Computed values

Formula, Symmetry, Case, Method, Remark, Result
beta-Ga2O3, C2/m, "S_{O}–Be_{Ga} pair, charge +1, on the Ga site with 4 O at 1.84 to 1.87 Å and the O site with 3 Ga at 1.84 to 1.94 Å", r2SCAN, "such values missed their lab check, which had only other elements", "initial-state Ga 2p core-level shift ΔE_B with respect to the perfect crystal for the atom at 2.9 Å from the defect centre 0.23 eV; gallium 2p initial-state core-level shift (CLS) in binding energy with respect to the pristine crystal, for the one atom with the lower value among 2 inequivalent types 3.0 Å from the center of the defect 0.53 eV; Ga 2p BE(defective) − BE(pristine), initial state only, single atom, higher-valued of 2 kinds of site at 3.0 Å from the defect centre 0.69 eV; initial-state Ga 2p core-level shift ΔE_B with respect to the perfect crystal for the atom at 3.1 Å from the defect centre 0.18 eV; initial-state Ga 2p core-level shift ΔE_B with respect to the perfect crystal for the atom at 3.2 Å from the defect centre 0.72 eV; initial-state Ga 2p core-level shift ΔE_B with respect to the perfect crystal for the atom at 3.9 Å from the defect centre 0.75 eV"
hexagonal GaN, -, "Sc_{Ga}–Ca_{Ga} pair, charge -1", r2SCAN, "such values missed their lab check, which had only other elements", "initial-state Ga 2p core-level shift ΔE_B with respect to the perfect crystal for the atom at 2.8 Å from the defect centre -0.53 eV; initial-state Ga 2p core-level shift ΔE_B with respect to the perfect crystal for the atom at 3.9 Å from the defect centre -0.19 eV; initial-state Ga 2p BE shift vs. the perfect crystal (avg. of 2 atoms, 4.2 Å from defect center) -0.28 eV; initial-state Ga 2p BE shift vs. the perfect crystal (avg. of 2 atoms, 4.6 Å from defect center) -0.24 eV"